Calculated properties

an N dangling bond (backed by two Si) with O in place of the N near the interface of Si3N4 on the polar faces of GaN, 2.7 Å into the amorphous Si3N4 from interface 1, the Ga face, (0001), of GaN against Si3N4 | r²SCAN (remark: one site in one model; shallow levels aren't counted) | stable charge across the gap of GaN 0.00 e